Calculated properties

Mn$_2$CaSb$_2$ [P$\bar{3}$m1], neutral antimony-site vacancy, biaxially strained by -2.4% in the (0001) plane (ordered-cell indices), supercell of 30 atoms
functional: GGA-PBEsol
net spin magnetic moment per cell: 0.450 μB
highest spin moment of any atom: 3.698 μB